[DFT (r2SCAN)] CaPtZn2 (space group R3m): ΔHf = -0.61 eV atom⁻¹